[PET-OMat-S (machine-learned potential)] Sn3Ge2SiN8 in R3m, pressure: 3 GPa: κl,avg (300 K) = 16.03 W/m-K, lattice thermal conductivity κ⊥ (normal to c) at room temperature = 12.75 W/m-K, lattice thermal conductivity κL along c at room temperature = 22.58 W/m-K, Tr(κL)/3 at room temperature with zero isotopic mass variance = 16.89 W/m-K